DFT results

2H-AlN, defect pair of a substitutional Zn impurity at the Al site and a substitutional Ca impurity at the Al site, charge -1, spin 1/2, about Cs symmetry, nucleus: N with 4 Al at 1.86 to 1.91 Å, 2.79 Å from the atom with the most spin, mean of 2 alike / HSE06 (remark: the sign means little, as η is near 1) / ¹⁴N quadrupole coupling constant e²qQ/h -0.19 MHz / EFG asymmetry parameter η 0.93
beta-Si3N4, defect pair of a Si-on-N antisite and a substitutional Al impurity at the Si site, charge +1, spin 1/2, on the N site with 3 Si at a mean 1.73 Å, about C1 symmetry, nucleus: N with 3 Si at 1.72 to 1.73 Å, 3.09 Å from the atom with the most spin / r²SCAN on HSE06 geometries (remark: this charge is never the stable one) / ¹⁴N quadrupole coupling constant e²qQ/h -1.98 MHz / net spin within the atom's Voronoi cell 0.045 electrons